bilayer of a-La₂O₃ on top of a-HfO₂, O atom (bonded to 3 La at 2.29 to 2.57 Å; 2.2 Å from the defect's centre; 5.2 Å into the amorphous La2O3 from the interface) at an O vacancy (charge +2; 3.5 Å into the amorphous La2O3 from the interface) in a stack / HSE06 ΔSCF (remark: atoms' shifts narrowly missed their lab check; one small model of the interface; includes a wider rearrangement of the stack) / core-level O 1s binding-energy shift (relative to the same atom without the defect): 0.25 eV
amorphous HfO2 between TiN(001) electrodes, O atom (bonded to 2 Hf at 1.92 to 2.01 Å with an angle of 130°; 2.6 Å from the defect's centre; 4.2 Å into the amorphous HfO2 from the electrode's outer plane) at F on O's site (2.0 Å into the amorphous HfO2 from the electrode's outer plane) in a stack / PBEsol ΔSCF on r²SCAN geometries (remark: atoms' shifts narrowly missed their lab check; one small model of the interface; the stack has a lower, rebuilt form; the shift's zero is unsure by a few tenths of an eV) / core-level O 1s binding-energy shift (relative to the mean line 3 to 5.5 Å from the metal in the amorphous HfO2 without the defect): -0.46 eV / initial-state part of the O 1s shift (relative to the mean line 3 to 5.5 Å from the metal in the amorphous HfO2 without the defect): -0.58 eV / final-state (screening) part of the O 1s shift (relative to the mean line 3 to 5.5 Å from the metal in the amorphous HfO2 without the defect): 0.12 eV
c-In₂O₃, molybdenum–oxygen defect pair (Mo_In–Oᵢ), charge +1, on the In site with 6 O at 2.13 to 2.23 Å, atom: O with 1 Mo at 1.80 Å, 2 In at 2.22 to 2.35 Å and 1 O at 2.32 Å, part of the defect / PBEsol ΔSCF on r²SCAN geometries (remark: such values missed their lab check) / core-level O 1s binding-energy shift (relative to the perfect crystal): 0.46 eV
bare β-Si3N4(0001), O atom (bonded to H and O, and to Si of the surface) of intact adsorbed H2O2, coverage 0.67 per nm² / PBEsol ΔSCF on r²SCAN+rVV10 geometries (remark: not checked against measurements; the surface is metastable, as it has a lower form; at best metastable, as a reacted form is lower; less sure, as electrons probably drifted into a level that the hole pulls down) / core-level O 1s binding-energy shift (relative to O bonded to H and O in gaseous H2O2): 0.18 eV
amorphous Ga-Zn oxide (Ga:Zn = 2:1), O atom (neighbours Ga at 1.83 Å (which has 4 O), Ga at 1.85 Å (4 O), Zn at 1.97 Å (4 O)), defect-free, quenched sample 5 / r²SCAN ΔSCF (remark: not checked against measurements; a learned potential made the glass) / core-level O 1s binding-energy shift (relative to its element's mean in the defect-free film): 0.07 eV
gaseous isopropanol (iPrOH), O atom (bonded to H and C), free gas-phase molecule / CCSD(T) with a fixed core hole on r²SCAN+rVV10 geometries / core-level O 1s binding-energy shift (relative to O bonded to 2 H in gaseous H2O): -1.27 eV
amorphous oxide with a metal composition of In:Ga:Zn = 4:1:1, O atom (of a hydroxyl; neighbours In at 2.11 Å (which has 6 O), In at 2.29 Å (6 O), In at 2.38 Å (6 O); H at 0.980 Å; 0.98 Å from the defect) at interstitial H (charge +1; as a hydroxyl; nearest metals In at 2.4 Å, In at 2.6 Å, In at 2.7 Å, Ga at 2.8 Å and Ga at 2.8 Å) / LAK ΔSCF on r²SCAN geometries (remark: a learned potential made the glass; includes a lasting rearrangement of the glass; without the cell's charged background, about 0.2 eV higher per unit of positive charge) / core-level O 1s binding-energy shift (relative to its element's mean in the defect-free film): 1.26 eV
amorphous In-Ga-Zn oxide (In:Ga:Zn = 1:4:1), O atom (neighbours Ga at 1.85 Å (which has 4 O), In at 2.06 Å (4 O), Zn at 2.06 Å (4 O); 3.37 Å from the defect) at an O vacancy (charge +2; the missing O was bonded to 1 In, 1 Ga and 1 Zn; nearest metals Ga at 2.0 Å, Zn at 2.3 Å, In at 2.8 Å, Ga at 3.1 Å and Zn at 3.1 Å) / HSE06 ΔSCF on r²SCAN geometries (remark: not checked against measurements; a learned potential made the glass; includes a lasting rearrangement of the glass; without the cell's charged background, about 0.2 eV higher per unit of positive charge) / core-level O 1s binding-energy shift (relative to its element's mean in the defect-free film): 0.27 eV